Calculated properties

PBE0-D3(BJ) run on gas-phase reaction PbCl → Pb + Cl (remark: spin-orbit coupling is treated only roughly) finished: r(Pb-Cl), leaving ligand, reactant geometry = 2.460 Å, sum of Wiberg-Mayer bond orders to the leaving ligand = 0.98, k_rel (relaxed force constant) of the bond undergoing dissociation = 173 N/m, sum of Bader atomic charges over the leaving ligand in the reactant = -0.60 e, electronic dissociation energy to frozen fragments = 371 kJ mol⁻¹